DFT results

1. In<sub>2</sub>Ti<sub>2</sub>O<sub>7</sub> (indium titanium oxide) in C2/m: DFT-LDA (remark: doubtful: it includes the strain energy of another functional's geometry) ΔE<sub>f</sub> -2.69 eV per atom
2. Te<sub>5</sub>Se<sub>3</sub>O<sub>18</sub> in R3: r2SCAN+D3(BJ) cell volume per atom 13.5 A^3/atom